{"formula": "BaC2O4", "sg": "No. 2", "xc": "r²SCAN", "number of 5p electrons per barium atom in filled states": 6.0, "mean energy of the filled barium 5p states measured from the valence band edge [eV]": -10.55, "number of 2p electrons per carbon atom in filled states": 1.9, "mean energy of the filled carbon 2p states measured from the valence band edge [eV]": -6.26, "number of 2p electrons per oxygen atom in filled states": 4.8, "mean energy of the filled oxygen 2p states measured from the valence band edge [eV]": -3.11}